zinc aluminate spinel, lithium atom occupying a zinc lattice site; DD-RSH-CAM (remark: further charges may be stable); full width at half maximum of the emission band at 300 K for electron capture at charge 0 0.90 eV
ZrNb3Ga2C2 (space group #156), neutral vacant gallium site, lattice site 1a (0 0 0.66), μ_Ga at the Ga-rich limit; r2SCAN; unrelaxed defect formation energy 2.67 eV; net moment change 0.0 μ_B